The reaction O-Co(iPr-amd)* + H2S → O-Co(SH)* + HiPr-amd (co-reactant's ligand exchange; following O-H* + Co(iPr-amd)2 → O-Co(iPr-amd)* + HiPr-amd; the grafted Co is bonded to one O and one OH of the surface; iPr-amd = N,N'-diisopropylacetamidinato) on low-cristobalite SiO₂(101) with 4.9 single silanol groups per square nanometre (1.63 nm² cell) was studied in rev-vdW-DF2//r2SCAN+rVV10 (remark: r2SCAN+rVV10 missed its lab check on barriers; the reference surface isn't in its lowest form; the reference surface relaxed to a lower form), where its activation energy with respect to the adsorbed reactant equals 0.11 eV, its ΔE_TS with reactants at infinite separation as reference equals -0.35 eV, its activation energy of the reverse reaction starting from the adsorbed products equals 0.60 eV and its overall reaction barrier, maximum energy rise from any state to a subsequent state, including product desorption equals 1.18 eV. The etch step (*Ge)SiF3 + HF(g) + H2O(g) → *GeH + H2O(g) + SiF4(g) (HF breaking the last Si-Ge back bond, with H2O as the proton's relay) on Ge(111), with one H on each top Ge atom (1.25 nm² cell) was studied in HSE06-D3(BJ)//r2SCAN+rVV10 with a ωB97M-V cluster correction (remark: r2SCAN+rVV10 missed its lab check on barriers; other bonds change too), where its reaction barrier measured from the adsorbed initial state equals 1.27 eV, its saddle-point energy relative to the separated-reactant asymptote equals 0.56 eV and its reverse barrier height measured from the adsorbed product state equals 2.05 eV. Within r2SCAN+rVV10, the reaction O-H* + InMe2(dmp) → O-InMe(dmp)* + CH4 (first ligand exchange; dmp = 3-dimethylaminopropyl) on hydroxylated α-Al₂O₃(0001) slab carrying 15.3 bridging OH groups per square nanometre (1.37 nm² cell) (remark: this method missed its lab check on barriers) is found to have a ΔE‡ relative to the adsorbed reactants of 0.99 eV, a saddle-point energy relative to the reactant asymptote of -0.09 eV, an E_a,rev (from adsorbed products) of 1.45 eV and an effective barrier with desorption included (largest climb from any state to a later one along the reaction path) of 0.99 eV. Within HSE06-D3(BJ)//r2SCAN+rVV10, the reaction N-H* + BMe3 → N-BMe2* + CH4 (first ligand exchange) on (0001)-oriented beta-Si₃N₄ with surface concentrations of 6.0 NH₂/nm2 and 6.0 NH/nm2 (1.50 nm² cell) (remark: r2SCAN+rVV10 missed its lab check on barriers) is found to have a ΔE‡ relative to the adsorbed reactants of 1.55 eV, a saddle-point energy relative to the reactant asymptote of 0.60 eV, an E_a,rev (from adsorbed products) of 2.19 eV and an effective barrier with desorption included (largest climb from any state to a later one along the reaction path) of 1.55 eV.